DFT results

monoclinic C₉H₆O₃OsTe (P2₁/c, no. 14) by r2SCAN+rVV10 => mean Bader basin volume (Os) 17.2 Å³, mean Bader basin volume (H) 7.1 Å³, mean Bader basin volume (C) 11.2 Å³, mean Bader basin volume (O) 19.5 Å³, mean Bader basin volume (Te) 34.9 Å³